r2SCAN, from the optical spectrum gives Li2 N4 Zr3 in #166 a plasma energy of the free electrons of 4.18 eV.

phonons alone in r2SCAN, at 300 K predicts that Ag2 Au3 Rb1 in #65 has a mean free path of electrons at 300 K in r2SCAN of 16.2 nm.